DFT results

Pb6CdSe7 in I4/mmm; GW (G0W0 from r²SCAN); calculated minimum direct band gap 0.935 eV
beryllium diphosphide in P2_1/c, +1% isotropic strain within the (010) plane; GLLB-SC; calculated minimum direct band gap 1.861 eV
Mg2PbCl6 in P-31m, +3% biaxial (0001) strain at constant perpendicular cell length; DFT (PBEsol); calculated minimum direct band gap 4.061 eV
C2H6Zn in P2_1/c; vdW-DF3-opt2; calculated minimum direct band gap 4.366 eV
Mg2CdZnTe4 in Cm, -0.5% uniaxial strain along [001]; GW (G0W0 from PBEsol); calculated minimum direct band gap 2.307 eV
BeZnSe2 in Cm; r2SCAN meta-GGA; calculated minimum direct band gap 3.010 eV
wurtzite-stannite copper cadmium germanium sulfide, +1.6% strain applied along the [001] axis; HSE06 hybrid DFT; calculated minimum direct band gap 1.745 eV; strain energy E_s 1.587 meV per atom; uniaxial tensile stress (negative in compression) 1.759 GPa; vs experiment: unstrained Cu2CdGeS4 (orthorhombic, Pmn21): band gap = 2.05 eV
tin oxalate in C2/c, -0.5% isotropic strain within the (001) plane; vdW-DF-cx; calculated minimum direct band gap 2.470 eV
Cd3HgZn4Te8 in R3m; HSE06 hybrid DFT; calculated minimum direct band gap 1.203 eV
TlSe-type In0.5Ga0.5Se, +0.8% strain applied along the [110] axis; HSE06 hybrid DFT; calculated minimum direct band gap 0.344 eV; strain energy E_s 0.166 meV per atom; uniaxial tensile stress (negative in compression) 0.254 GPa
PbSn2Te3 in Immm; mTASK; calculated minimum direct band gap 0.801 eV
stibnite diantimony trisulfide in Pnma, -0.75% strain applied along the [001] axis; sX-LDA; calculated minimum direct band gap 1.592 eV; vs experiment: unstrained Sb2S3 (Pnma): smallest direct gap = 1.72 eV (single crystal, direct, optical absorption)